| Compound | Space group | System | Functional | Result |
|---|---|---|---|---|
| Nb3In | Pm-3n | Al substituting for In, 1 in 8 | r2SCAN+D3(BJ) | average DOS within approximately ±0.4 eV of the Fermi level 1.209 states/eV per atom |
| orthorhombic ordered Zr3Se1.5S0.5 | Amm2, no. 38 | - | PET-MAD-S 1.6 (machine-learned potential) | E_f -1.3 eV atom⁻¹ |